Simulation summary

- face-centered cubic iridium, r2SCAN structure: r²SCAN + Boltzmann transport with a constant mean free path (remark: this method missed its lab check; the mean Hall coefficient's sign depends on the scattering that is assumed; the bands' parts of the mean Hall coefficient nearly cancel, so unequal scattering could change even its sign) ordinary low-field Hall coefficient RH at 295 K (negative for electrons) -0.111 ×10⁻¹⁰ m³/C
- AgMo6Te6 (space group C2/m), r2SCAN structure, axes b < c < a: r²SCAN + Boltzmann transport with a constant relaxation time (remark: this method missed its lab check on Hall coefficients for a constant mean free path; without dispersion, so weakly bound layers or chains may lie too far apart; the mean Hall coefficient's sign depends on the scattering that is assumed; so anisotropic that a polycrystal's value can lie far from the mean) orientation-averaged normal Hall coefficient at 295 K (low field, negative for n-type conduction) -2.12 ×10⁻¹⁰ m³/C
- La₃Cu₄P₄O₂ (space group I4/mmm, tetragonal), r2SCAN structure: LAK + Boltzmann transport with a constant relaxation time (remark: the same calculation in r2SCAN missed its lab check on Hall coefficients for a constant mean free path; a component's sign depends on the scattering that is assumed; may not be converged; so anisotropic that a polycrystal's value can lie far from the mean) normal Hall coefficient at 295 K (low field along a, negative for n-type conduction) 6.01 ×10⁻¹⁰ m³/C, low-field ordinary Hall coefficient RH at 295 K for B ∥ c -1.21 ×10⁻¹⁰ m³/C, orientation-averaged normal Hall coefficient at 295 K (low field, negative for n-type conduction) 3.61 ×10⁻¹⁰ m³/C
- antiperovskite Ni₃CdN, r2SCAN structure: r²SCAN + spin-orbit coupling + Boltzmann transport with a constant relaxation time (remark: the same calculation in r2SCAN missed its lab check on Hall coefficients for a constant mean free path; the mean Hall coefficient's sign depends on the scattering that is assumed) ordinary low-field Hall coefficient RH at 295 K (negative for electrons) -0.728 ×10⁻¹⁰ m³/C
- LuCoGa₅ (space group P4/mmm, tetragonal), r2SCAN structure: r²SCAN + spin-orbit coupling + Boltzmann transport with a constant relaxation time (remark: the same calculation in r2SCAN missed its lab check on Hall coefficients for a constant mean free path; the mean Hall coefficient's sign depends on the scattering that is assumed) normal Hall coefficient at 295 K (low field along a, negative for n-type conduction) 1.12 ×10⁻¹⁰ m³/C, low-field ordinary Hall coefficient RH at 295 K for B ∥ c -2.86 ×10⁻¹⁰ m³/C, orientation-averaged normal Hall coefficient at 295 K (low field, negative for n-type conduction) -0.208 ×10⁻¹⁰ m³/C
- In₂Bi (space group P6₃/mmc, hexagonal), r2SCAN structure: r²SCAN + Boltzmann transport with a constant mean free path (remark: this method missed its lab check; without dispersion, so weakly bound layers or chains may lie too far apart; a component's sign depends on the scattering that is assumed) normal Hall coefficient at 295 K (low field along a, negative for n-type conduction) -5.01 ×10⁻¹⁰ m³/C, low-field ordinary Hall coefficient RH at 295 K for B ∥ c -2.34 ×10⁻¹⁰ m³/C, orientation-averaged normal Hall coefficient at 295 K (low field, negative for n-type conduction) -4.12 ×10⁻¹⁰ m³/C
- LuPdSn (space group P6̄2m, hexagonal), r2SCAN structure: HSE06 + Boltzmann transport with a constant relaxation time (remark: the same calculation in r2SCAN missed its lab check on Hall coefficients for a constant mean free path; so anisotropic that a polycrystal's value can lie far from the mean) normal Hall coefficient at 295 K (low field along a, negative for n-type conduction) 1.40 ×10⁻¹⁰ m³/C, low-field ordinary Hall coefficient RH at 295 K for B ∥ c 33.6 ×10⁻¹⁰ m³/C, orientation-averaged normal Hall coefficient at 295 K (low field, negative for n-type conduction) 12.1 ×10⁻¹⁰ m³/C
- Heusler Cu2ZrAl (space group Fm-3m), r2SCAN structure: LAK + Boltzmann transport with a constant mean free path (remark: the same calculation in r2SCAN missed its lab check) ordinary low-field Hall coefficient RH at 295 K (negative for electrons) -1.96 ×10⁻¹⁰ m³/C
- Ni2Zn3Ge (space group Fd-3m), r2SCAN structure: r²SCAN + Boltzmann transport with a constant relaxation time (remark: this method missed its lab check on Hall coefficients for a constant mean free path) ordinary low-field Hall coefficient RH at 295 K (negative for electrons) 2.30 ×10⁻¹⁰ m³/C
- Ti₂GaN (space group P6₃/mmc, hexagonal), r2SCAN structure: HSE06 + Boltzmann transport with a constant relaxation time (remark: the same calculation in r2SCAN missed its lab check on Hall coefficients for a constant mean free path) normal Hall coefficient at 295 K (low field along a, negative for n-type conduction) -5.29 ×10⁻¹⁰ m³/C, low-field ordinary Hall coefficient RH at 295 K for B ∥ c -4.01 ×10⁻¹⁰ m³/C, orientation-averaged normal Hall coefficient at 295 K (low field, negative for n-type conduction) -4.86 ×10⁻¹⁰ m³/C
- NiAs-type PtSb (space group P63/mmc), r2SCAN structure: r²SCAN + Boltzmann transport with a constant mean free path (remark: this method missed its lab check) normal Hall coefficient at 295 K (low field along a, negative for n-type conduction) -1.10 ×10⁻¹⁰ m³/C, low-field ordinary Hall coefficient RH at 295 K for B ∥ c -2.32 ×10⁻¹⁰ m³/C, orientation-averaged normal Hall coefficient at 295 K (low field, negative for n-type conduction) -1.51 ×10⁻¹⁰ m³/C
- hafnium triiodide (HfI₃) (space group P6₃/mcm, hexagonal), r2SCAN structure: r²SCAN + spin-orbit coupling + Boltzmann transport with a constant relaxation time (remark: the same calculation in r2SCAN missed its lab check on Hall coefficients for a constant mean free path; without dispersion, so weakly bound layers or chains may lie too far apart; so anisotropic that a polycrystal's value can lie far from the mean) normal Hall coefficient at 295 K (low field along a, negative for n-type conduction) -10.0 ×10⁻¹⁰ m³/C, low-field ordinary Hall coefficient RH at 295 K for B ∥ c -166 ×10⁻¹⁰ m³/C, orientation-averaged normal Hall coefficient at 295 K (low field, negative for n-type conduction) -62.0 ×10⁻¹⁰ m³/C
- Zr2NiP (space group P21/m), r2SCAN structure, axes b < a < c: r²SCAN + Boltzmann transport with a constant relaxation time (remark: this method missed its lab check on Hall coefficients for a constant mean free path; so anisotropic that a polycrystal's value can lie far from the mean) orientation-averaged normal Hall coefficient at 295 K (low field, negative for n-type conduction) 1.59 ×10⁻¹⁰ m³/C
- Ni₃In₂S₂ (space group R3̄m, rhombohedral), r2SCAN structure: LAK + Boltzmann transport with a constant mean free path (remark: the same calculation in r2SCAN missed its lab check; so anisotropic that a polycrystal's value can lie far from the mean) normal Hall coefficient at 295 K (low field along a, negative for n-type conduction) -2.73 ×10⁻¹⁰ m³/C, low-field ordinary Hall coefficient RH at 295 K for B ∥ c 2.62 ×10⁻¹⁰ m³/C, orientation-averaged normal Hall coefficient at 295 K (low field, negative for n-type conduction) -0.947 ×10⁻¹⁰ m³/C
- LuNiGa (space group Pnma, orthorhombic), r2SCAN structure, axes b < a < c: PBEsol + Boltzmann transport with a constant mean free path (remark: the same calculation in r2SCAN missed its lab check; so anisotropic that a polycrystal's value can lie far from the mean) normal Hall coefficient at 295 K (low field along a, negative for n-type conduction) -1.93 ×10⁻¹⁰ m³/C, ordinary Hall coefficient for B ∥ b and ωcτ ≪ 1 at 295 K (RH < 0 for electrons) -1.63 ×10⁻¹⁰ m³/C, low-field ordinary Hall coefficient RH at 295 K for B ∥ c -0.601 ×10⁻¹⁰ m³/C, orientation-averaged normal Hall coefficient at 295 K (low field, negative for n-type conduction) -1.39 ×10⁻¹⁰ m³/C
- LuAu₂ (space group I4/mmm, tetragonal), r2SCAN structure: r²SCAN + spin-orbit coupling + Boltzmann transport with a constant mean free path (remark: the same calculation in r2SCAN missed its lab check) normal Hall coefficient at 295 K (low field along a, negative for n-type conduction) -1.78 ×10⁻¹⁰ m³/C, low-field ordinary Hall coefficient RH at 295 K for B ∥ c 3.29 ×10⁻¹⁰ m³/C, orientation-averaged normal Hall coefficient at 295 K (low field, negative for n-type conduction) -0.092 ×10⁻¹⁰ m³/C
- LaCuSi (space group P63/mmc), r2SCAN structure: LAK + Boltzmann transport with a constant relaxation time (remark: the same calculation in r2SCAN missed its lab check on Hall coefficients for a constant mean free path; the mean Hall coefficient's sign depends on the scattering that is assumed; so anisotropic that a polycrystal's value can lie far from the mean) normal Hall coefficient at 295 K (low field along a, negative for n-type conduction) 8.57 ×10⁻¹⁰ m³/C, low-field ordinary Hall coefficient RH at 295 K for B ∥ c 23.2 ×10⁻¹⁰ m³/C, orientation-averaged normal Hall coefficient at 295 K (low field, negative for n-type conduction) 13.4 ×10⁻¹⁰ m³/C
- LaRhIn₅ (space group P4/mmm, tetragonal), r2SCAN structure: r²SCAN + Boltzmann transport with a constant mean free path (remark: this method missed its lab check; the bands' parts of the mean Hall coefficient nearly cancel, so unequal scattering could change even its sign) normal Hall coefficient at 295 K (low field along a, negative for n-type conduction) 1.70 ×10⁻¹⁰ m³/C, low-field ordinary Hall coefficient RH at 295 K for B ∥ c -5.03 ×10⁻¹⁰ m³/C, orientation-averaged normal Hall coefficient at 295 K (low field, negative for n-type conduction) -0.547 ×10⁻¹⁰ m³/C
- LiRuIn2 (space group Fm-3m): PBEsol + Boltzmann transport with electron-phonon scattering (remark: the same calculation in r2SCAN missed its lab check on Hall coefficients for a constant mean free path) ordinary low-field Hall coefficient RH at 295 K (negative for electrons) 0.434 ×10⁻¹⁰ m³/C, phonon-limited Hall mobility μH at 295 K 4.3 cm2/V·s
- Na₂PdH₂ (space group I4/mmm, tetragonal), r2SCAN structure: HSE06 + Boltzmann transport with a constant relaxation time (remark: the same calculation in r2SCAN missed its lab check on Hall coefficients for a constant mean free path; so anisotropic that a polycrystal's value can lie far from the mean) normal Hall coefficient at 295 K (low field along a, negative for n-type conduction) -157 ×10⁻¹⁰ m³/C, low-field ordinary Hall coefficient RH at 295 K for B ∥ c -7.24 ×10⁻¹⁰ m³/C, orientation-averaged normal Hall coefficient at 295 K (low field, negative for n-type conduction) -107 ×10⁻¹⁰ m³/C
- Sc₂Ir₅SiB₂ (space group P4/mbm, tetragonal), r2SCAN structure: r²SCAN + Boltzmann transport with a constant relaxation time (remark: this method missed its lab check on Hall coefficients for a constant mean free path; so anisotropic that a polycrystal's value can lie far from the mean) normal Hall coefficient at 295 K (low field along a, negative for n-type conduction) -1.74 ×10⁻¹⁰ m³/C, low-field ordinary Hall coefficient RH at 295 K for B ∥ c -24.9 ×10⁻¹⁰ m³/C, orientation-averaged normal Hall coefficient at 295 K (low field, negative for n-type conduction) -9.45 ×10⁻¹⁰ m³/C
- LaGa₂ (space group P6/mmm, hexagonal), r2SCAN structure: r²SCAN + spin-orbit coupling + Boltzmann transport with a constant mean free path (remark: the same calculation in r2SCAN missed its lab check; the lattice has imaginary phonons at 295 K in one or more functionals; a component's sign depends on the scattering that is assumed) normal Hall coefficient at 295 K (low field along a, negative for n-type conduction) 1.16 ×10⁻¹⁰ m³/C, low-field ordinary Hall coefficient RH at 295 K for B ∥ c -1.19 ×10⁻¹⁰ m³/C, orientation-averaged normal Hall coefficient at 295 K (low field, negative for n-type conduction) 0.378 ×10⁻¹⁰ m³/C
- Chevrel-phase YMo₆Se₈, r2SCAN structure: LAK + Boltzmann transport with a constant mean free path (remark: the same calculation in r2SCAN missed its lab check; the mean Hall coefficient's sign depends on the scattering that is assumed; so anisotropic that a polycrystal's value can lie far from the mean) normal Hall coefficient at 295 K (low field along a, negative for n-type conduction) 10.9 ×10⁻¹⁰ m³/C, low-field ordinary Hall coefficient RH at 295 K for B ∥ c -29.6 ×10⁻¹⁰ m³/C, orientation-averaged normal Hall coefficient at 295 K (low field, negative for n-type conduction) -2.63 ×10⁻¹⁰ m³/C
- NbPt3 (space group Pmmn), r2SCAN structure, axes a < c < b: PBEsol + Boltzmann transport with a constant relaxation time (remark: the same calculation in r2SCAN missed its lab check on Hall coefficients for a constant mean free path; so anisotropic that a polycrystal's value can lie far from the mean) normal Hall coefficient at 295 K (low field along a, negative for n-type conduction) 7.20 ×10⁻¹⁰ m³/C, ordinary Hall coefficient for B ∥ b and ωcτ ≪ 1 at 295 K (RH < 0 for electrons) 6.27 ×10⁻¹⁰ m³/C, low-field ordinary Hall coefficient RH at 295 K for B ∥ c 3.69 ×10⁻¹⁰ m³/C, orientation-averaged normal Hall coefficient at 295 K (low field, negative for n-type conduction) 5.72 ×10⁻¹⁰ m³/C